{"formula": "SnCaGe", "sg": "Cmcm", "xc": "r²SCAN", "Bader partial charge averaged over Ca sites [e]": 1.37, "Bader partial charge averaged over Sn sites [e]": -0.38, "Bader partial charge averaged over Ge sites [e]": -0.99}
{"formula": "La2Rh2Sn", "sg": "C2/c", "xc": "r²SCAN", "Bader partial charge averaged over La sites [e]": 1.37, "Bader partial charge averaged over Rh sites [e]": -1.16, "Bader partial charge averaged over Sn sites [e]": -0.42}